TmMoO4Cl (C2/m) by DFT (r2SCAN) => nearest neighbours (Mo–O) 1.74 Å, nearest neighbours (Tm–O) 2.24 Å, nearest neighbours (Tm–Cl) 2.67 Å
Zr2CoNi (P21/m) by DFT (r2SCAN) => nearest neighbours (Zr–Co) 2.63 Å, nearest neighbours (Zr–Ni) 2.66 Å
La4Mg5Sn6 (Cmc21) by DFT (r2SCAN) => nearest neighbours (Mg–Sn) 2.80 Å, nearest neighbours (Sn–Sn) 2.87 Å, nearest neighbours (La–Sn) 3.26 Å
Sr2Pt4Zn3Sn (P-4m2) by DFT (r2SCAN) => nearest neighbours (Pt–Zn) 2.53 Å, nearest neighbours (Pt–Sn) 2.64 Å, nearest neighbours (Sr–Zn) 3.29 Å
K2UTe3O12 (R-3m) by DFT (r2SCAN) => nearest neighbours (Te–O) 1.93 Å, nearest neighbours (U–O) 2.14 Å, nearest neighbours (K–O) 3.06 Å
CuAuSi (F-43m) by DFT (r2SCAN) => nearest neighbours (Au–Si) 2.49 Å, nearest neighbours (Cu–Si) 2.49 Å
LaMnF5 (C2/c) by r²SCAN+U => nearest neighbours (Mn–F) 2.06 Å, nearest neighbours (La–F) 2.28 Å
Au8In2Si (Cm) by DFT (r2SCAN) => nearest neighbours (Au–Si) 2.39 Å, nearest neighbours (Au–In) 2.80 Å
Y3MgRu (Fmmm) by DFT (r2SCAN) => nearest neighbours (Mg–Mg) 2.73 Å, nearest neighbours (Y–Ru) 2.81 Å
C9H9F3N2O3S (P21) by r²SCAN+rVV10 => nearest neighbours (H–O) 0.98 Å, nearest neighbours (H–N) 1.04 Å, nearest neighbours (C–H) 1.08 Å, nearest neighbours (C–O) 1.22 Å, nearest neighbours (C–F) 1.33 Å, nearest neighbours (C–N) 1.37 Å
Cs5AgSb2 (R-3m) by r²SCAN+rVV10 => nearest neighbours (Ag–Sb) 2.66 Å, nearest neighbours (Cs–Sb) 3.80 Å, nearest neighbours (Cs–Ag) 3.81 Å, nearest neighbours (Cs–Cs) 4.00 Å
Mg2TiZn6 (P6/mmm) by DFT (r2SCAN) => nearest neighbours (Zn–Zn) 2.48 Å, nearest neighbours (Ti–Zn) 2.88 Å, nearest neighbours (Mg–Zn) 2.91 Å